Within PBEsol+DMFT, vanadium(II) selenide (VSe) [P63/mmc, hexagonal] (biaxially strained by -2% in the (0001) plane) (remark: not the ground state) is found to have a largest persistent d-electron local moment in the paramagnet of 2.937 Bohr magnetons and a largest instantaneous d-shell magnetic moment of 3.092 Bohr magnetons.
CsKPb2As2 [P3m1, trigonal] was studied in r2SCAN (remark: doubtful), where its electron band mass equals 0.49 m₀.
HgMg2Zn2STe4 [P1] was studied in HLE16, where its orientationally averaged effective hole mass (harmonic average) equals 0.524 m₀.
Within PET-OMat-S (machine-learned potential), Na2InAlS4 [I-4, tetragonal] is found to have a volume per atom of 25.3 Å³/atom.